Computed values

InNb6Te3Se5 (space group P-6); PBEsol+DMFT at 600 K with a fixed double counting, paramagnetic; gap in the paramagnetic DMFT spectral function 0.0 eV; DFT+DMFT mass enhancement factor 1.10; Sommerfeld coefficient γ per formula unit from DMFT 14.4 mJ/(mol K²); largest DMFT instantaneous on-site magnetic moment (z component) 1.69 Bohr magnetons; largest dynamically screened local magnetic moment along a single axis in the paramagnetic phase (DMFT) 0.10 Bohr magnetons
Fe4Al2GeSi (space group P4/mmm, No. 123), double counting: fixed, bands: r2scan, kelvin: 600; r2SCAN+DMFT at 600 K with a fixed double counting, paramagnetic; gap in the paramagnetic DMFT spectral function 0.0 eV; DFT+DMFT mass enhancement factor 1.36; Sommerfeld coefficient γ per formula unit from DMFT 21.5 mJ/(mol K²); largest dynamically screened local magnetic moment along a single axis in the paramagnetic phase (DMFT) 0.18 Bohr magnetons; largest DMFT instantaneous on-site magnetic moment (z component) 1.56 Bohr magnetons
LiTi2Te4 (space group R-3m, No. 166), double counting: fixed, bands: pbesol, kelvin: 600; PBEsol+DMFT at 600 K with a fixed double counting, paramagnetic; gap in the paramagnetic DMFT spectral function 0.0 eV; DFT+DMFT mass enhancement factor 1.45; Sommerfeld coefficient γ per formula unit from DMFT 27.3 mJ/(mol K²); largest dynamically screened local magnetic moment along a single axis in the paramagnetic phase (DMFT) 0.50 Bohr magnetons; largest DMFT instantaneous on-site magnetic moment (z component) 1.59 Bohr magnetons
MoCrB4 (space group R3m, No. 160), double counting: fixed, bands: r2scan, kelvin: 600; r2SCAN+DMFT at 600 K with a fixed double counting, paramagnetic; gap in the paramagnetic DMFT spectral function 0.0 eV; DFT+DMFT mass enhancement factor 1.20; Sommerfeld coefficient γ per formula unit from DMFT 5.8 mJ/(mol K²); largest dynamically screened local magnetic moment along a single axis in the paramagnetic phase (DMFT) 0.19 Bohr magnetons; largest DMFT instantaneous on-site magnetic moment (z component) 1.87 Bohr magnetons
Co3Rh4ZnAl4 (space group P4/mmm, No. 123), double counting: fixed, bands: r2scan, kelvin: 600; r2SCAN+DMFT at 600 K with a fixed double counting, paramagnetic; gap in the paramagnetic DMFT spectral function 0.0 eV; largest dynamically screened local magnetic moment along a single axis in the paramagnetic phase (DMFT) 1.27 Bohr magnetons; largest DMFT instantaneous on-site magnetic moment (z component) 1.74 Bohr magnetons
Mn6Si2B (space group P-62m, No. 189), double counting: fixed, kelvin: 600; r2SCAN+DMFT at 600 K with a fixed double counting, paramagnetic; gap in the paramagnetic DMFT spectral function 0.0 eV; largest DMFT instantaneous on-site magnetic moment (z component) 2.76 Bohr magnetons
Sr9Ni2Pd19 (space group R-3m, No. 166); r2SCAN+DMFT at 600 K with a fixed double counting, paramagnetic; gap in the paramagnetic DMFT spectral function 0.0 eV; largest DMFT instantaneous on-site magnetic moment (z component) 1.03 Bohr magnetons; largest dynamically screened local magnetic moment along a single axis in the paramagnetic phase (DMFT) 0.82 Bohr magnetons
TiV5Ga2 (space group R3m), double counting: fixed, bands: pbesol, kelvin: 600; PBEsol+DMFT at 600 K with a fixed double counting, paramagnetic; gap in the paramagnetic DMFT spectral function 0.0 eV; DFT+DMFT mass enhancement factor 1.35; Sommerfeld coefficient γ per formula unit from DMFT 19.3 mJ/(mol K²); largest dynamically screened local magnetic moment along a single axis in the paramagnetic phase (DMFT) 0.42 Bohr magnetons; largest DMFT instantaneous on-site magnetic moment (z component) 2.02 Bohr magnetons
cubic perovskite SrCoO3 (space group Pm-3m, No. 221), double counting: following, bands: r2scan, kelvin: 600; r2SCAN+DMFT at 600 K, paramagnetic; gap in the paramagnetic DMFT spectral function 0.0 eV; DMFT local moment m_loc on long timescales 0.91 Bohr magnetons; instantaneous local moment (DFT+DMFT) 1.55 Bohr magnetons
Ca3LaCo4N4 (space group P-42m, No. 111), double counting: following, bands: r2scan, kelvin: 600; r2SCAN+DMFT at 600 K, paramagnetic; gap in the paramagnetic DMFT spectral function 0.0 eV; largest dynamically screened local magnetic moment along a single axis in the paramagnetic phase (DMFT) 0.90 Bohr magnetons; largest DMFT instantaneous on-site magnetic moment (z component) 1.63 Bohr magnetons
Ta2Mn2Fe2Si5 (space group Ibam, No. 72), double counting: fixed, kelvin: 600; PBEsol+DMFT at 600 K with a fixed double counting, paramagnetic; gap in the paramagnetic DMFT spectral function 0.0 eV; DFT+DMFT mass enhancement factor 1.70; Sommerfeld coefficient γ per formula unit from DMFT 51.4 mJ/(mol K²); largest dynamically screened local magnetic moment along a single axis in the paramagnetic phase (DMFT) 0.80 Bohr magnetons; largest DMFT instantaneous on-site magnetic moment (z component) 2.09 Bohr magnetons
Co3Ni (space group P6_3/mmc, No. 194), double counting: fixed, bands: r2scan, kelvin: 600; r2SCAN+DMFT at 600 K with a fixed double counting, paramagnetic; gap in the paramagnetic DMFT spectral function 0.0 eV; largest dynamically screened local magnetic moment along a single axis in the paramagnetic phase (DMFT) 0.76 Bohr magnetons; largest DMFT instantaneous on-site magnetic moment (z component) 1.58 Bohr magnetons
NbGa4 (space group Im-3m), double counting: fixed, bands: pbesol, kelvin: 600; PBEsol+DMFT at 600 K with a fixed double counting, paramagnetic; gap in the paramagnetic DMFT spectral function 0.0 eV; DFT+DMFT mass enhancement factor 1.10; Sommerfeld coefficient γ per formula unit from DMFT 15.2 mJ/(mol K²); largest dynamically screened local magnetic moment along a single axis in the paramagnetic phase (DMFT) 0.30 Bohr magnetons; largest DMFT instantaneous on-site magnetic moment (z component) 1.71 Bohr magnetons
Th2TcMn3 (space group R-3m, No. 166), double counting: fixed, kelvin: 600; PBEsol+DMFT at 600 K with a fixed double counting, paramagnetic; gap in the paramagnetic DMFT spectral function 0.0 eV; largest dynamically screened local magnetic moment along a single axis in the paramagnetic phase (DMFT) 3.00 Bohr magnetons; largest DMFT instantaneous on-site magnetic moment (z component) 3.31 Bohr magnetons
TiMnH (space group P4/nmm), double counting: fixed, bands: r2scan, kelvin: 600; r2SCAN+DMFT at 600 K with a fixed double counting, paramagnetic; gap in the paramagnetic DMFT spectral function 0.0 eV; largest dynamically screened local magnetic moment along a single axis in the paramagnetic phase (DMFT) 1.76 Bohr magnetons; largest DMFT instantaneous on-site magnetic moment (z component) 2.65 Bohr magnetons
Ti3Mn4GaH (space group P4/mmm), double counting: fixed, bands: r2scan, kelvin: 600; r2SCAN+DMFT at 600 K with a fixed double counting, paramagnetic; gap in the paramagnetic DMFT spectral function 0.0 eV; largest DMFT instantaneous on-site magnetic moment (z component) 2.62 Bohr magnetons
YCo4Si2 (space group P4_2/mnm, No. 136), double counting: fixed, bands: r2scan, kelvin: 600; r2SCAN+DMFT at 600 K with a fixed double counting, paramagnetic; gap in the paramagnetic DMFT spectral function 0.0 eV; DFT+DMFT mass enhancement factor 1.40; Sommerfeld coefficient γ per formula unit from DMFT 19.6 mJ/(mol K²); largest dynamically screened local magnetic moment along a single axis in the paramagnetic phase (DMFT) 0.20 Bohr magnetons; largest DMFT instantaneous on-site magnetic moment (z component) 1.42 Bohr magnetons
Ca2La7Ni3N9 (space group C2/m, No. 12), double counting: fixed, bands: pbesol, kelvin: 600; PBEsol+DMFT at 600 K with a fixed double counting, paramagnetic; gap in the paramagnetic DMFT spectral function 0.0 eV; DFT+DMFT mass enhancement factor 2.85; Sommerfeld coefficient γ per formula unit from DMFT 107.3 mJ/(mol K²); largest dynamically screened local magnetic moment along a single axis in the paramagnetic phase (DMFT) 0.62 Bohr magnetons; largest DMFT instantaneous on-site magnetic moment (z component) 1.11 Bohr magnetons
Fe3Co4 (space group C2/m), double counting: fixed, kelvin: 600; r2SCAN+DMFT at 600 K with a fixed double counting, paramagnetic; gap in the paramagnetic DMFT spectral function 0.0 eV; largest dynamically screened local magnetic moment along a single axis in the paramagnetic phase (DMFT) 2.15 Bohr magnetons; largest DMFT instantaneous on-site magnetic moment (z component) 2.53 Bohr magnetons
Ca2LuY2Co5C5 (space group P4_2/mmc, No. 131), double counting: fixed, bands: r2scan, kelvin: 600; r2SCAN+DMFT at 600 K with a fixed double counting, paramagnetic; gap in the paramagnetic DMFT spectral function 0.0 eV; largest dynamically screened local magnetic moment along a single axis in the paramagnetic phase (DMFT) 0.64 Bohr magnetons; largest DMFT instantaneous on-site magnetic moment (z component) 1.49 Bohr magnetons
Cr6SbSe5 (space group P-62m, No. 189); PBEsol+DMFT at 600 K with a fixed double counting, paramagnetic; gap in the paramagnetic DMFT spectral function 0.0 eV; largest DMFT instantaneous on-site magnetic moment (z component) 4.08 Bohr magnetons; largest dynamically screened local magnetic moment along a single axis in the paramagnetic phase (DMFT) 3.94 Bohr magnetons
Co4GeSi3 (space group R3, No. 146), double counting: fixed, bands: r2scan, kelvin: 600; r2SCAN+DMFT at 600 K with a fixed double counting, paramagnetic; gap in the paramagnetic DMFT spectral function 0.0 eV; DFT+DMFT mass enhancement factor 1.30; Sommerfeld coefficient γ per formula unit from DMFT 4.3 mJ/(mol K²); largest dynamically screened local magnetic moment along a single axis in the paramagnetic phase (DMFT) 0.08 Bohr magnetons; largest DMFT instantaneous on-site magnetic moment (z component) 1.30 Bohr magnetons
L12 Fe3Pd, double counting: fixed, bands: r2scan, kelvin: 600; r2SCAN+DMFT at 600 K with a fixed double counting, paramagnetic; gap in the paramagnetic DMFT spectral function 0.0 eV; largest dynamically screened local magnetic moment along a single axis in the paramagnetic phase (DMFT) 2.09 Bohr magnetons; largest DMFT instantaneous on-site magnetic moment (z component) 2.54 Bohr magnetons
Lu2Mn3Ru (space group P6_3/mmc, No. 194), double counting: fixed, kelvin: 600; PBEsol+DMFT at 600 K with a fixed double counting, paramagnetic; gap in the paramagnetic DMFT spectral function 0.0 eV; largest dynamically screened local magnetic moment along a single axis in the paramagnetic phase (DMFT) 2.90 Bohr magnetons; largest DMFT instantaneous on-site magnetic moment (z component) 3.24 Bohr magnetons